Calculated properties

- gaseous Ti(NHMe)(OMe)3, name: trimethoxo(methylamido)titanium: ωB97M-V//ωB97X-D3(BJ) N 2p share of the orbital emptied by vertical ionization 70 %, H 1s share of the orbital emptied by vertical ionization 10 %, Ti 3d share of the orbital emptied by vertical ionization 8 %, O 2p share of the orbital emptied by vertical ionization 7 %, root-mean-square radius of the orbital emptied by vertical ionization 1.6 Å
- gaseous HfCl3(Me-amd), name: trichloro(N,N'-dimethylacetamidinato)hafnium: ωB97M-V//ωB97X-D3(BJ) N 2p share of the orbital emptied by vertical ionization 82 %, H 1s share of the orbital emptied by vertical ionization 10 %, root-mean-square radius of the orbital emptied by vertical ionization 1.9 Å
- gaseous AlCl2(NEtMe), name: dichloro(ethylmethylamido)aluminium: ωB97M-V//ωB97X-D3(BJ) N 2p share of the orbital emptied by vertical ionization 69 %, H 1s share of the orbital emptied by vertical ionization 13 %, C 2p share of the orbital emptied by vertical ionization 8 %, Al 3p share of the orbital emptied by vertical ionization 4 %, root-mean-square radius of the orbital emptied by vertical ionization 1.6 Å
- gaseous GeF4(NCMe), name: (acetonitrile)tetrafluorogermanium: ωB97M-V//ωB97X-D3(BJ) N 2p share of the orbital emptied by vertical ionization 34 %, F 2p share of the orbital emptied by vertical ionization 31 %, C 2p share of the orbital emptied by vertical ionization 27 %, H 1s share of the orbital emptied by vertical ionization 6 %, root-mean-square radius of the orbital emptied by vertical ionization 2.1 Å
- gaseous LaCl2(NCO), name: dichloro(isocyanato)lanthanum: ωB97M-V//ωB97X-D3(BJ) N 2p share of the orbital emptied by vertical ionization 55 %, O 2p share of the orbital emptied by vertical ionization 33 %, Cl 3p share of the orbital emptied by vertical ionization 7 %, root-mean-square radius of the orbital emptied by vertical ionization 1.9 Å
- gaseous AsH2(NHMe), name: (methylamino)arsine: ωB97M-V//ωB97X-D3(BJ) N 2p share of the orbital emptied by vertical ionization 73 %, H 1s share of the orbital emptied by vertical ionization 18 %, root-mean-square radius of the orbital emptied by vertical ionization 1.5 Å
- gaseous Li(Me-amd), name: (N,N'-dimethylacetamidinato)lithium: ωB97M-V//ωB97X-D3(BJ) N 2p share of the orbital emptied by vertical ionization 87 %, H 1s share of the orbital emptied by vertical ionization 10 %, root-mean-square radius of the orbital emptied by vertical ionization 1.8 Å
- gaseous GeF2(NH2)2, name: diaminodifluorogermane: ωB97M-V//ωB97X-D3(BJ) N 2p share of the orbital emptied by vertical ionization 92 %, F 2p share of the orbital emptied by vertical ionization 4 %, root-mean-square radius of the orbital emptied by vertical ionization 1.8 Å
- gaseous Zr(NMe2)4, name: tetrakis(dimethylamido)zirconium (TDMAZ): ωB97M-V//ωB97X-D3(BJ) N 2p share of the orbital emptied by vertical ionization 75 %, H 1s share of the orbital emptied by vertical ionization 18 %, root-mean-square radius of the orbital emptied by vertical ionization 2.3 Å
- gaseous CF3NF2, name: pentafluoromethylamine: ωB97M-V//ωB97X-D3(BJ) N 2p share of the orbital emptied by vertical ionization 46 %, F 2p share of the orbital emptied by vertical ionization 41 %, N 2s share of the orbital emptied by vertical ionization 8 %, root-mean-square radius of the orbital emptied by vertical ionization 1.3 Å
- gaseous CHF2CN, name: difluoroacetonitrile: ωB97M-V//ωB97X-D3(BJ) N 2p share of the orbital emptied by vertical ionization 45 %, C 2p share of the orbital emptied by vertical ionization 38 %, H 1s share of the orbital emptied by vertical ionization 7 %, F 2p share of the orbital emptied by vertical ionization 6 %, share of the orbital emptied by vertical ionization that lies outside the free atoms' occupied shells 4 %, root-mean-square radius of the orbital emptied by vertical ionization 1.4 Å
- gaseous BCl2(NH2), name: aminodichloroborane: ωB97M-V//ωB97X-D3(BJ) N 2p share of the orbital emptied by vertical ionization 65 %, Cl 3p share of the orbital emptied by vertical ionization 33 %, root-mean-square radius of the orbital emptied by vertical ionization 1.7 Å